First-principles data

Crystal	Symmetry	Case	Theory	Remark	Result
low-density amorphous InGaZnO$_{4}$ (4.75 g/cm³)	-	O atom (neighbours Ga at 1.92 Å (which has 4 O), In at 2.16 Å (5 O), In at 2.26 Å (5 O), In at 2.49 Å (5 O); 2.73 Å from the defect) at an O vacancy holding one H (charge +1; as H on metal; the missing O was bonded to 2 In, 1 Ga and 1 Zn; nearest metals Ga at 2.0 Å, In at 2.0 Å, In at 2.5 Å, Zn at 2.8 Å and Zn at 3.5 Å)	HSE06 ΔSCF on r2SCAN geometries	not checked against measurements; a learned potential made the glass; without the cell's charged background, about 0.2 eV higher per unit of positive charge	O 1s BE shift vs. mean O BE of the defect-free film 0.79 eV
a-InGaO (In:Ga = 1:1)	-	O atom (neighbours Ga at 2.02 Å (which has 5 O), In at 2.17 Å (5 O), In at 2.19 Å (6 O), Ga at 2.27 Å (4 O); 2.37 Å from the defect) at an O vacancy (charge 0; the missing O was bonded to 3 In and 1 Ga; nearest metals Ga at 1.8 Å, In at 1.8 Å, In at 2.2 Å, In at 2.5 Å and Ga at 3.3 Å)	LAK ΔSCF on r2SCAN geometries	not checked against measurements; a learned potential made the glass	O 1s BE shift vs. mean O BE of the defect-free film -0.03 eV
a-ZrO$_{2}$/a-Al$_{2}$O$_{3}$ stack	-	O atom (bonded to 3 Zr at 2.05 to 2.17 Å; 2.3 Å from the defect's centre; 0.8 Å into the amorphous ZrO2 from the interface) at interstitial H (charge -1; 0.1 Å into the amorphous Al2O3 from the interface) in a stack	r2SCAN ΔSCF on HSE06 geometries	atoms' shifts narrowly missed their lab check; one small model of the interface	change in the same atom's O 1s binding energy on introducing the defect -0.11 eV
a-InZnO (In:Zn = 5:1)	-	O atom (neighbours In at 2.08 Å (which has 5 O), In at 2.12 Å (5 O), In at 2.24 Å (6 O), In at 2.27 Å (6 O); 3.43 Å from the defect) at an O vacancy (charge +2; the missing O was bonded to 4 In; nearest metals In at 2.3 Å, In at 2.5 Å, In at 2.6 Å, In at 2.7 Å and Zn at 3.2 Å)	LAK ΔSCF on r2SCAN geometries	not checked against measurements; a learned potential made the glass; without the cell's charged background, about 0.2 eV higher per unit of positive charge	O 1s BE shift vs. mean O BE of the defect-free film 0.12 eV
Al$_{2}$O$_{3}$ layer on the (001) surface of silicon	-	O atom (bonded to 1 Si at 1.61 Å and 1 Al at 1.69 Å with an angle of 145°; 0.5 Å into the amorphous Al2O3 from the interface) in a stack	HSE06 ΔSCF	atoms' shifts narrowly missed their lab check; one small model of the interface	O 1s core-level shift with respect to the mean binding energy in the a-Al$_{2}$O$_{3}$ interior -0.83 eV
MgO	Fm-3m	N on O's site next to a vacancy of O, charge +1, atom: O with 6 Mg at 2.07 to 2.19 Å, 2.9 Å from the defect	r2SCAN ΔSCF	such values missed their lab check	O 1s core-level binding energy shift from the defect-free crystal 0.54 eV; initial-state contribution to the O 1s core-level shift relative to the perfect crystal 0.69 eV; final-state contribution to the O 1s core-level shift relative to the perfect crystal -0.15 eV
a-Al$_{2}$O$_{3}$/a-SiO$_{2}$ stack	-	O atom (bonded to 3 Al at 1.78 to 1.85 Å; 2.5 Å from the defect's centre; 0.7 Å into the amorphous Al2O3 from the interface) at interstitial H (charge -1; 0.3 Å into the amorphous SiO2 from the interface) in a stack	HSE06 ΔSCF	atoms' shifts narrowly missed their lab check; one small model of the interface; includes a wider rearrangement of the stack; atoms move off their sites	change in the same atom's O 1s binding energy on introducing the defect -1.55 eV
amorphous 1:1:2 indium-gallium-zinc oxide	-	O atom (neighbours Ga at 1.91 Å (which has 5 O), Zn at 2.08 Å (4 O), Zn at 2.09 Å (4 O), In at 2.21 Å (6 O); 2.25 Å from the defect) at an O vacancy (charge +2; the missing O was bonded to 1 In, 1 Ga and 2 Zn; nearest metals Zn at 1.7 Å, In at 2.3 Å, Ga at 2.5 Å, Zn at 3.1 Å and Zn at 3.3 Å)	LAK ΔSCF on r2SCAN geometries	not checked against measurements; a learned potential made the glass; includes a lasting rearrangement of the glass; without the cell's charged background, about 0.2 eV higher per unit of positive charge	O 1s BE shift vs. mean O BE of the defect-free film 0.24 eV
amorphous Al$_{2}$O$_{3}$ sandwiched between Mo(110) electrodes with 6.2 additional O atoms/nm²	-	O atom (bonded to 2 Al at 1.70 to 1.85 Å and 1 Mg at 1.98 Å; bonded to the added Mg; 3.3 Å into the amorphous Al2O3 from the electrode's outer plane) at Mg on Al's site (2.5 Å into the amorphous Al2O3 from the electrode's outer plane) in a stack	r2SCAN ΔSCF	atoms' shifts narrowly missed their lab check; one small model of the interface; the stack has a lower, rebuilt form	change in the same atom's O 1s binding energy on introducing the defect -0.82 eV
4H-SiC/SiO$_{2}$ heterostructure formed on the polar faces	-	O atom (bonded to 2 Si at 1.61 Å with an angle of 160°; 3.1 Å from the defect's centre; 4.1 Å into the amorphous SiO2 from the interface at the Si face (0001) of 4H-SiC) at a C dangling bond (backed by three Si, a C adatom over a second-layer C) with added F (charge 0; 1.1 Å into the amorphous SiO2 from the interface at the Si face (0001) of 4H-SiC) in a stack	PBEsol ΔSCF on HSE06 geometries	atoms' shifts narrowly missed their lab check; one small model of the interface	change in the same atom's O 1s binding energy on introducing the defect -0.19 eV; initial-state O 1s binding energy shift relative to the same atom in the defect-free structure -0.25 eV; O 1s ΔBE, final-state part (with defect minus without, same atom) 0.06 eV
hydroxyl-covered (0001) face of alpha-Al$_{2}$O$_{3}$ bearing 15.3 bridged OH groups per square nanometre	-	O atom (in CH3O3S, which has no bond to the surface; bonded to S; accepting 2 H bonds from O) of reacted MeSO3H (split into CH3O3S (with no bond to the surface) and H (on O)), θ = 0.73 nm⁻²	PBEsol ΔSCF on r2SCAN+rVV10 geometries	not checked against measurements; other products may be lower	O 1s XPS chemical shift from O bound to S in gas-phase methanesulfonic acid (MSA) -2.28 eV
monoclinic HfO2(010) between TiN(001) electrodes with 3.7 more O per nm²	-	O atom (bonded to 1 Ti at 1.96 Å and 2 Hf at 2.02 to 2.04 Å; 0.1 Å from the defect's centre; 1.9 Å into the monoclinic HfO2(010) from the electrode's outer plane) at an O vacancy (2.0 Å into the monoclinic HfO2(010) from the electrode's outer plane) in a stack	LAK ΔSCF on r2SCAN geometries	atoms' shifts narrowly missed their lab check; one small model of the interface; includes a wider rearrangement of the stack; atoms move off their sites; the defect has rebonded away from its first site	change in the same atom's O 1s binding energy on introducing the defect -0.43 eV
bare, unpassivated (101) surface of the anatase polymorph of TiO$_{2}$	-	O atom (in Cl3MoO; bonded to Mo, and to Ti of the surface) of reacted MoOCl4 (split into Cl3MoO (on O and Ti) and Cl (on Ti)), θ = 0.86 nm⁻²	HSE06 ΔSCF on r2SCAN+rVV10 geometries	not checked against measurements; other products may be lower	O 1s binding energy shift relative to O bonded to Mo in gas-phase MoOCl$_{4}$ -1.88 eV
amorphous 1:3:6 indium-gallium-zinc oxide	-	O atom (neighbours Ga at 1.82 Å (which has 4 O), Ga at 1.87 Å (4 O), Zn at 2.01 Å (4 O); 2.41 Å from the defect) at interstitial H (charge -1; as H on metal; nearest metals Ga at 1.7 Å, Zn at 1.8 Å, Ga at 2.2 Å, Ga at 2.6 Å and In at 3.5 Å)	HSE06 ΔSCF on r2SCAN geometries	not checked against measurements; a learned potential made the glass; usually not the lowest form at this charge; without the cell's charged background, about 0.2 eV higher per unit of positive charge	O 1s BE shift vs. mean O BE of the defect-free film 0.13 eV
a-InZnO (In:Zn = 1:3)	-	O atom (neighbours Zn at 1.84 Å (which has 4 O), Zn at 1.84 Å (4 O), In at 2.11 Å (4 O); H at 2.26 Å; 2.26 Å from the defect) at an O vacancy holding one H (charge -1; as H on metal; the missing O was bonded to 1 In and 3 Zn; nearest metals In at 1.4 Å, Zn at 1.8 Å, Zn at 2.1 Å, Zn at 2.7 Å and Zn at 3.3 Å)	r2SCAN ΔSCF	not checked against measurements; a learned potential made the glass; it may ionize in a larger cell; metals trap two of the electrons, and in HSE06 such forms are almost never as stable as charge +1; without the cell's charged background, about 0.2 eV higher per unit of positive charge	O 1s BE shift vs. mean O BE of the defect-free film -1.17 eV
amorphous 2:1:1 indium-gallium-zinc oxide	-	O atom (neighbours Ga at 1.94 Å (which has 5 O), Zn at 2.00 Å (5 O), In at 2.10 Å (5 O)), melt-quench model no. 1, without defects	HSE06 ΔSCF on r2SCAN geometries	not checked against measurements; a learned potential made the glass	O 1s BE shift vs. mean O BE of the defect-free film 0.21 eV
SiO2 on Si(001)	-	O atom (bonded to 2 Si at 1.61 to 1.63 Å with an angle of 144°; 3.9 Å from the defect's centre; 1.8 Å into the amorphous SiO2 from the interface) at a Si dangling bond (backed by three Si, a model of the Pb1 centre) with N in place of the Si (charge 0; 1.2 Å into the Si from the interface) in a stack	PBEsol ΔSCF on HSE06 geometries	atoms' shifts narrowly missed their lab check; one small model of the interface	change in the same atom's O 1s binding energy on introducing the defect -0.05 eV; initial-state O 1s binding energy shift relative to the same atom in the defect-free structure -0.09 eV; O 1s ΔBE, final-state part (with defect minus without, same atom) 0.04 eV
monoclinic gallia	-	complex formed by N replacing O and N replacing O, charge 0, on the O site with 3 Ga at 1.84 to 1.94 Å, atom: O with 4 Ga at 1.87 to 2.10 Å, 2.7 Å from the defect	r2SCAN ΔSCF	such values missed their lab check	oxygen 1s core-electron binding energy minus its value at the same site in the defect-free lattice -0.16 eV; O 1s binding energy minus its site-averaged value in the defect-free lattice -0.05 eV; initial-state component of the oxygen 1s XPS chemical shift, referenced to the same crystallographic site in the defect-free host -0.20 eV; core-hole screening component of the oxygen 1s XPS chemical shift vs. the same crystallographic site in the defect-free crystal 0.04 eV
Al$_{2}$SiO$_{5}$-on-GaN heterostructure with (0001) substrate orientation	-	O atom (bonded to 2 Al at 1.82 to 1.83 Å and 1 Ga at 1.90 Å; 0.9 Å into the amorphous Al2SiO5 from the interface at the Ga face (0001) of GaN) in a stack	PBEsol ΔSCF on HSE06 geometries	atoms' shifts narrowly missed their lab check; one small model of the interface	O 1s core-level shift with respect to the mean binding energy in the a-Al$_{2}$SiO$_{5}$ interior -0.45 eV; initial-state (IS) term of the O 1s core-level shift (CLS) with the mean line inside the amorphous Al$_{2}$SiO$_{5}$ taken as zero 0.19 eV; total minus initial-state O 1s core-level shift (both relative to the mean line inside the amorphous Al$_{2}$SiO$_{5}$) -0.64 eV
4H-SiC(0001), with one H on each top Si atom	-	O atom (in OH; bonded to H, and to Si of the surface; accepting an H bond from O) of reacted O2 (split into 2 × OH (with H from the slab, on Si)), coverage 1.02 per nm²	PBEsol ΔSCF on r2SCAN+rVV10 geometries	not checked against measurements; other products may be lower	O 1s binding energy shift relative to O bonded to 2 H in gas-phase H$_{2}$O -2.31 eV
Al2O3 on As-terminated GaAs(001)	-	O atom (bonded to 3 Al at 1.79 to 1.92 Å; 3.9 Å into the amorphous Al2O3 from the interface) in a stack	HSE06 ΔSCF	atoms' shifts narrowly missed their lab check; one small model of the interface	O 1s core-level shift with respect to the mean binding energy in the a-Al$_{2}$O$_{3}$ interior -0.58 eV
ordered Hf$_{0.5}$Zr$_{0.5}$O$_{2}$	No. 7	Au replacing Hf, polar orthorhombic phase, Hf and Zr in alternate (001) planes, charge -3, atom: O with 2 Zr at 2.05 to 2.17 Å and 1 Hf at 2.07 Å, 2.4 Å from the defect	PBEsol ΔSCF on r2SCAN geometries	such values missed their lab check	oxygen 1s core-electron binding energy minus its value at the same site in the defect-free lattice -1.11 eV; O 1s binding energy minus its site-averaged value in the defect-free lattice -0.88 eV
monoclinic HfO2(010) between Mo(110) electrodes	-	O atom (bonded to 4 Hf at 2.12 to 2.40 Å; 4.1 Å into the monoclinic HfO2(010) from the electrode's outer plane) in a stack	r2SCAN ΔSCF	atoms' shifts narrowly missed their lab check; one small model of the interface; the shift's zero is unsure by a few tenths of an eV	ΔE$_{B}$(O 1s) relative to the m-HfO$_{2}$(010) average taken 3–5.5 Å from the metal electrode -0.06 eV
Al$_{2}$O$_{3}$-on-Al$_{0.25}$Ga$_{0.75}$N heterostructure with (0001) substrate orientation	-	O atom (bonded to 3 Al at 1.75 to 1.89 Å; 5.3 Å from the defect's centre; 3.4 Å into the amorphous Al2O3 from the interface at the Ga face (0001) of Al0.25Ga0.75N) at an O vacancy (charge +1; spin moment 1 μB; 4.8 Å into the amorphous Al2O3 from the interface at the Ga face (0001) of Al0.25Ga0.75N) in a stack	HSE06 ΔSCF	atoms' shifts narrowly missed their lab check; one small model of the interface; the glass has partly ordered; the mean of any spin-split line; atoms move off their sites	O 1s chemical shift from the average binding energy in the bulk-like region of the amorphous Al$_{2}$O$_{3}$ in the absence of the defect 0.31 eV
amorphous 10:1:1 indium-gallium-zinc oxide	-	hydroxyl's O at interstitial H (charge -1; with two electrons trapped on metals)	HSE06 ΔSCF on r2SCAN geometries	a learned potential made the glass; without the cell's charged background, about 0.2 eV higher per unit of positive charge; most sites may ionize in a larger cell; some sites aren't minima in HSE06; most sites include a lasting rearrangement of the glass; most sites are probably less stable than at charge +1	O 1s BE shift vs. the defect-free film's O mean (average of 17 sites) 1.46 eV; XPS binding-energy shift of O 1s from the oxygen average in the defect-free film (lowest value among 17 sites) 0.40 eV; XPS binding-energy shift of O 1s from the oxygen average in the defect-free film (highest value among 17 sites) 2.19 eV; O 1s BE shift vs. the defect-free film's O mean (average of the 4 sites with 2 In as bonded neighbors) 1.19 eV; site-averaged oxygen 1s core-electron binding energy shift (ΔCEBE) for the 3 sites bonded to 2 indium and 1 zinc atoms, relative to the oxygen mean in the defect-free film 1.64 eV; O 1s BE shift vs. the defect-free film's O mean (average of the 7 sites with 3 In as bonded neighbors) 1.48 eV
uncovered (0001) face of ruthenium	-	O atom (bonded to 3 Ru of the surface) of the adsorbed product of the step RuO4 → RuO3* + O*, θ = 0.99 nm⁻²	RPBE ΔSCF on r2SCAN+rVV10 geometries	not checked against measurements; the product may have lower forms	O 1s XPS chemical shift referenced to O bonded to Ru in the free RuO$_{4}$ molecule after addition of the adsorbate-free surface's work function -3.90 eV
a-InZnO (In:Zn = 1:1)	-	O atom (of a hydroxyl; neighbours Zn at 2.17 Å (which has 5 O), In at 2.28 Å (6 O), In at 2.30 Å (6 O); H at 0.972 Å; 0.97 Å from the defect) at interstitial H (charge -1; as a hydroxyl; nearest metals In at 2.3 Å, In at 2.7 Å, Zn at 2.8 Å, In at 2.8 Å and Zn at 3.0 Å)	LAK ΔSCF on r2SCAN geometries	a learned potential made the glass; it may ionize in a larger cell; metals trap two of the electrons, and in HSE06 such forms are almost never as stable as charge +1; includes a lasting rearrangement of the glass; without the cell's charged background, about 0.2 eV higher per unit of positive charge	O 1s BE shift vs. mean O BE of the defect-free film 1.36 eV
a-InZnO (In:Zn = 1:2)	-	O atom (neighbours Zn at 1.99 Å (which has 4 O), Zn at 2.01 Å (4 O), In at 2.14 Å (5 O), In at 2.31 Å (6 O); 2.35 Å from the defect) at interstitial H (charge -1; as H on metal; nearest metals Zn at 1.5 Å, In at 2.2 Å, Zn at 2.5 Å, In at 2.6 Å and Zn at 2.8 Å)	LAK ΔSCF on r2SCAN geometries	not checked against measurements; a learned potential made the glass; usually not the lowest form at this charge; includes a lasting rearrangement of the glass; without the cell's charged background, about 0.2 eV higher per unit of positive charge	O 1s BE shift vs. mean O BE of the defect-free film -0.03 eV
HfO$_{2}$/SiO$_{2}$/Si(001) stack with La doping in the dielectric	-	O atom (bonded to 2 Si at 1.65 to 1.68 Å with an angle of 131°; 3.2 Å from the defect's centre; 1.4 Å into the amorphous SiO2 from the Si/SiO2 interface at the channel's upper face) at a Si dangling bond (backed by three Si) (charge 0; spin moment 1 μB; 0.7 Å into the Si from the Si/SiO2 interface at the channel's upper face) in a stack	r2SCAN ΔSCF on HSE06 geometries	atoms' shifts narrowly missed their lab check; one small model of the interface; the mean of any spin-split line	O 1s core-level shift relative to the mean binding energy inside the defect-free amorphous SiO$_{2}$ on the channel's upper face -0.92 eV
amorphous In-Ga-Zn oxide (In:Ga:Zn = 2:1:2)	-	O atom (neighbours Ga at 1.80 Å (which has 4 O), Zn at 1.91 Å (4 O), Zn at 1.94 Å (4 O); 3.54 Å from the defect) at an O vacancy (charge +2; the missing O was bonded to 1 In and 3 Zn; nearest metals Zn at 1.8 Å, Zn at 2.7 Å, In at 3.1 Å, Zn at 3.5 Å and Ga at 3.6 Å)	r2SCAN ΔSCF	not checked against measurements; a learned potential made the glass; includes a lasting rearrangement of the glass; without the cell's charged background, about 0.2 eV higher per unit of positive charge	O 1s BE shift vs. mean O BE of the defect-free film -0.07 eV
amorphous 2:1:3 indium-gallium-zinc oxide	-	O atom (neighbours Zn at 1.91 Å (which has 4 O), Zn at 1.91 Å (4 O), Zn at 1.96 Å (4 O), Zn at 2.30 Å (5 O); 2.58 Å from the defect) at an O vacancy (charge +2; the missing O was bonded to 1 In and 2 Zn; nearest metals Zn at 2.2 Å, Zn at 2.3 Å, In at 2.4 Å, Zn at 3.1 Å and In at 3.1 Å)	HSE06 ΔSCF on r2SCAN geometries	not checked against measurements; a learned potential made the glass; without the cell's charged background, about 0.2 eV higher per unit of positive charge	O 1s BE shift vs. mean O BE of the defect-free film -0.29 eV
amorphous 3:1:2 indium-gallium-zinc oxide	-	O atom (neighbours Ga at 1.84 Å (which has 5 O), In at 2.07 Å (4 O), In at 2.15 Å (6 O); 3.86 Å from the defect) at interstitial H (charge -1; as H on metal; nearest metals Zn at 1.7 Å, In at 1.9 Å, In at 2.8 Å, Zn at 3.0 Å and Zn at 3.2 Å)	HSE06 ΔSCF on r2SCAN geometries	not checked against measurements; a learned potential made the glass; usually not the lowest form at this charge; includes a lasting rearrangement of the glass; without the cell's charged background, about 0.2 eV higher per unit of positive charge	O 1s BE shift vs. mean O BE of the defect-free film -0.04 eV